* Zn3AuNi2Zr2Hf [Amm2, No. 38]: r2SCAN main component Vzz of the EFG tensor at Au 16.9 ×10²¹ V/m², ηQ(Au) 0.10, size of the Au NMR quadrupolar coupling CQ 224 MHz, highest zero-field quadrupole resonance frequency of the Au nuclei 112 MHz
* PdN2O6 [P21/c, No. 14], evaluated at temperature T = 300 K: r2SCAN+rVV10 κph ∥ a 1.7 W/(m K), b-direction phonon thermal conductivity kph 3.5 W/(m K), c-axis phonon thermal conductivity kph 4.8 W/(m K)
* CsTa3O12Se2 [P-3m1, No. 164], chlorine substituting for oxygen, site multiplicity 6, Wyckoff letter i, coordinates 0.49, 0.51, 0.82: r2SCAN with HSE06 band edges number of unpaired electrons (q = +1) 0.00, number of unpaired electrons (q = 0) 1, number of unpaired electrons (q = -1) 0.00
* RhCuCaF6 [P42nm, No. 102]: r2SCAN polaron-renormalized electron effective mass 4.0 mₑ
* NbMnNi4 [C2/m]: r2SCAN+SOC magnetic anisotropy constant K 0.12 MJ/m³, magnetocrystalline anisotropy energy 0.055 meV per magnetic atom
* PtAs2 [Pa-3, No. 205], r²SCAN-relaxed geometry: G0W0@r2SCAN calculated smallest direct gap 1.23 eV
* Zn3O9S2 [P21/m, No. 11], native oxygen interstitial: r2SCAN with HSE06 band edges ε(+2/+1) − Ev 0.21 eV
* HgCdO2 [R-3m], Ni on Cd's site, in equilibrium with the phases into which the crystal would decompose: r2SCAN with HSE06 band edges formation energy at the VBM for charge state +2 -0.92 eV, formation energy at the VBM for charge state +1 -0.48 eV, formation energy at the VBM for charge state 0 0.47 eV
* NiGePoO [P4/nmm, No. 129]: r2SCAN+SOC spin part of the magnetisation 0.05 T
* Ni4IrPt5 [P4/mmm]: r2SCAN main component Vzz of the EFG tensor at Ir 1.53 ×10²¹ V/m², ηQ(Ir) 0.00, size of the Ir NMR quadrupolar coupling CQ 30.2 MHz, highest zero-field quadrupole resonance frequency of the Ir nuclei 15.1 MHz
* CuAsO3 [R-3]: HSE06+SOC (remark: The holes are so heavy that they may hop rather than move in bands, which the calculation assumes) Seebeck coefficient Sa of the undoped material at 600 K -576 μV K⁻¹, Seebeck coefficient Sa of the undoped material at 900 K -375 μV K⁻¹, intrinsic c-axis thermopower at 600 K -540 μV K⁻¹, intrinsic c-axis thermopower at 900 K -356 μV K⁻¹
* ThOSe [P4/nmm], Nb on Th's site, in the growth that favours it most: r2SCAN with HSE06 band edges defect formation energy at mid-gap 2.24 eV
* Au4Mg2Ca [I4/mmm, No. 139]: r2SCAN main component Vzz of the EFG tensor at Au 14.5 ×10²¹ V/m², ηQ(Au) 0.37, size of the Au NMR quadrupolar coupling CQ 191 MHz, highest zero-field quadrupole resonance frequency of the Au nuclei 97.9 MHz
* In6WO12 [R-3], Eu on In's site: r2SCAN with HSE06 band edges Ec − ε(0/-1) 0.11 eV
* PrN(100) covered by GeSb2Te4(0001): r2SCAN+rVV10 with HSE06 band edges (remark: 4f levels left out; this method missed its lab check) valence band offset of GeSb2Te4 with respect to PrN 0.23 eV, conduction band offset of GeSb2Te4 with respect to PrN -0.08 eV
* CaSb2Te4 [R-3m]: r2SCAN+SOC (remark: The undoped crystal's own electrons and holes change the coefficient by 10 μV/K or more up to 10¹⁸ per cm³ at 600 K and up to 10¹⁹ at 900 K, and the second set's often at heavier doping and lower temperature too. Those values, of which some even have their sign reversed, hang on the gap, and on giving electrons and holes the same relaxation time. r2SCAN usually makes a gap too narrow. HSE06 gives these bands a gap of 0.53 eV) σcc/τ at zero doping and T = 900 K 0.11 ×10¹⁸ per Ω m s